First-principles data

When unstrained TlMnF3 (cubic perovskite, Pm-3m) is measured, the density is 6.79 g/cm³. At the r2SCAN level, cubic perovskite TlMnF3 (+0.75% uniaxial strain along [001]) shows a density of 6.923 g cm⁻³, a mean distance to the closest neighbouring atom of 2.289 angstrom, a d_min(Tl–first shell) of 2.984 angstrom, a d_max from Tl to its first coordination shell of 2.998 angstrom and a mean transverse strain ε_trans of -0.225 %.
At the PBEsol level, HfTiV2O8 [C222] shows a density of 5.450 g cm⁻³, a mean distance to the closest neighbouring atom of 1.915 angstrom, a cell parameter a of 5.347 angstrom, a unit-cell parameter b of 9.713 angstrom, a c-axis length of 5.353 angstrom and an average V-site bond length (6 nearest neighbors) of 1.924 angstrom.
As measured, MgAu (Pm-3m) has a = 3.259 Å (CsCl type). At the PBEsol level, B2 MgAu shows a density of 10.65 g cm⁻³, a mean distance to the closest neighbouring atom of 2.820 angstrom, a cell parameter a of 3.256 angstrom and an average Au-site bond length (8 nearest neighbors) of 2.820 angstrom.
According to PBEsol, Ca2F3Cl [R3m, #160] has a density of 2.891 g cm⁻³, a mean distance to the closest neighbouring atom of 2.346 angstrom, a cell parameter a of 3.837 angstrom, a c-axis length of 23.33 angstrom and a mean radius of the first coordination shell around the calcium site of 2.339 angstrom.